Calculated properties

[r2SCAN+rVV10] ZrS2 (P-3m1), 1T polytype, in shear on (0001) along [-1100], other stresses relaxed (remark: the indices depend on the axes' setting, which may be turned 180° about c from the usual one): smallest zirconium–sulfur separation at maximum stress between atoms that were neighbours at zero strain = 2.56 Å, length of the longest original Zr–S bond at the stress maximum = 2.57 Å